When gold replacing gallium in zinc-blende gallium monoarsenide (charge 0, spin 1, about C3v symmetry, nucleus: As with 4 Ga at 2.45 Å, 6.26 Å from the atom with the most spin, mean of 3 alike) is calculated with r2SCAN on HSE06 geometries (remark: the ground state is unsure; sensitive to the k-mesh; the isotropic part lacks core polarization; in a test radical the isotropic part was over 25% off the all-electron value), the isotropic part of the ⁷⁵As hyperfine interaction is 7.43 MHz and the ⁷⁵As anisotropic hyperfine constant b (A∥ = a + 2b) is 4.36 MHz.